[r²SCAN] thortveitite-type In2Ge2O7 (C2/m), W substituting for In, 1 in 6 (remark: doubtful: differences from other cells or methods may come from unequal k-meshes, smearings or other settings): largest atomic spin magnetic moment = 1.548 Bohr magnetons
[r²SCAN] trigonal GaAl3PAs3 (P3m1), neutral point defect P_Ga, relative to the pure elements, supercell of 32 atoms: formation energy E_f = 2.67 eV
[GGA-PBEsol] tetragonal CaCu8As4 (I4/m), neutral point defect Cu_i, relative to the pure elements, supercell of 26 atoms (remark: doubtful: it relaxed to a cell whose proportions differ from the given one's by over 8%): formation energy E_f = 0.85 eV
[HSE12+SOC] monoclinic Pb4O2SBr2 (C2/m), sheet, N = 2 layers: ionization energy = 6.08 eV
[HSE] tetragonal LaAgOSe(100) surface (P4/nmm), slab thickness = 10.2 Å: CBM depth below vacuum = 2.47 eV
[r²SCAN] orthorhombic Zr3NbN3(010) surface (Cmcm), slab thickness = 9.0 Å: mean nearest-neighbour distance = 2.175 Å, distance between the top and bottom atomic planes of the slab = 7.203 Å, minimum interatomic distance = 2.027 Å
[GGA-PBEsol] alpha′-Ag3In, point defect Cu_In, on 1 of 8 sublattice sites: electronic density of states near the Fermi level (within about 0.4 eV) = 0.296 states/eV per atom
[r²SCAN] CaLa3Ti4O12 (Pm), neutral O vacancy (site 1 of 8), 40-atom cell: average outward displacement of the defect's nearest neighbors = -0.002 Å, maximum atomic displacement in the host lattice = 0.092 Å
[HSE] monoclinic CsAsH (C2/m): cell length a = 12.37 Å, unit cell dimension b = 5.678 Å, c-axis length = 5.217 Å, density = 3.785 g/cm³, mean nearest-neighbour distance = 2.059 Å, angle between the a and c axes of the conventional cell = 89.25 deg
[GGA-PBEsol] rhombohedral CuAlF6 (R-3): calculated widest band gap in the vicinity of the Fermi level = 6.003 eV, calculated energy gap between occupied and unoccupied states = 1.048 eV
[GGA-PBEsol] tetragonal FePt2(001) surface (I4/mmm), slab thickness = 11.3 Å: work function φ = 5.25 eV
[r²SCAN] MnNi3Te4 (P-43m) (remark: not the ground state): magnetic moment per atom = 0.37 μ_B/atom
[GGA-PBEsol] Cu6ZnGa (P-6m2), neutral H interstitial, 24-atom cell, from the pure elements: formation energy E_f = 0.71 eV
[HISS] monoclinic Y3Sc2(001) surface (C2/c), slab thickness = 12.4 Å: calculated band gap Eg = 0.00 eV
[PET-OMat-S (machine-learned potential)] tetragonal TaNbAl2 (P4/mmm), point defect W_Ta, on 1 of 8 sublattice sites: energy of substitution = 0.72 eV
[r²SCAN] orthorhombic Pt3Ge2 (Cmcm), point defect Sc_Ge (7-fold site), on 1 of 12 sublattice sites: cell length a = 3.480 Å, unit cell dimension b = 12.16 Å, c-axis length = 7.714 Å, average distance from the dopant site to its 7 nearest neighbors = 2.683 Å, relative variation of the volume per atom = 0.727 %
[HSE] monoclinic La2NiAu2(001) surface (C2/m), slab thickness = 10.5 Å: electronic density of states near the Fermi level (within about 0.2 eV) = 0.706 states/eV per atom
[r2SCAN+rVV10] monoclinic Zr3Co2Ga4(010) surface (C2/m), slab thickness = 8.1 Å (remark: doubtful: it includes the strain energy of another functional's geometry): surface energy per unit area = 2.24 J/m²
[MS0] BaLaS2F (P4/nmm), (100) surface, 8.3 Å film: ionization energy = 5.23 eV
[GGA-PBEsol] TaNb2Co9 (R-3m), (0001) surface, 12.3 Å film: surface energy per unit area = 2.94 J/m²
[rev-vdW-DF2] purple plague (AuAl2) (Fm-3m), Zr substituting for Al, 1 in 32 (remark: doubtful: it includes the strain energy of another functional's geometry): energy of substitution = 0.46 eV
[AM05] Sn4TeS7, neutral point defect V_S (site 3 of 3) in a sheet, relative to the pure elements, supercell of 36 atoms (remark: doubtful: it includes the strain energy of another functional's geometry): formation energy E_f = 1.92 eV
[LDA] Pt3In8Ga (Pm-3m), neutral In-on-Pt antisite, 24-atom cell: electronic density of states near the Fermi level (within about 0.4 eV) = 0.322 states/eV per atom
[MACE-MPA-0 (machine-learned potential)] KAlTi2O6 (C2/c), (100) surface, 8.4 Å film: surface energy per unit area = 1.08 J/m²
[TASK] SiO2 (C2/c), Cu substituting for Si (site 1 of 2), 1 in 12: M_tot per cell = 2.978 Bohr magnetons, largest atomic spin magnetic moment = 1.121 Bohr magnetons
[MS0] tetragonal InGaAs2 (I-42m), point defect Ge_In (site 1 of 2), on 1 of 8 sublattice sites (remark: doubtful: it includes the strain energy of another functional's geometry): energy of substitution = 1.03 eV
[GGA-PBEsol] tetragonal VPd2Zn (P4/mmm): formation energy from the elements = -0.39 eV atom⁻¹
[GGA-PBEsol] tetragonal SrInBi2 (P4/mmm), neutral point defect V_Bi, supercell of 32 atoms: electronic density of states near the Fermi level (within about 0.4 eV) = 0.468 states/eV per atom
[PET-OMAD-S (machine-learned potential)] orthorhombic ZrPd2Si2 (Cmc21): V/N = 15.6 Å³ per atom
[r²SCAN] hexagonal La3NiIn3Ge2(10-10) surface (P-62m), slab thickness = 19.4 Å: surface energy per unit area = 0.84 J/m²
[HSE] orthorhombic LuCoH3 (Cmcm), neutral point defect V_Co, relative to the pure elements, supercell of 30 atoms (remark: doubtful: it includes the strain energy of another functional's geometry): formation energy E_f = -1.62 eV
[HSE06+D3] monoclinic PtS2Cl2 (C2/m), sheet, N = 4 layers: cleavage energy = 0.21 J/m²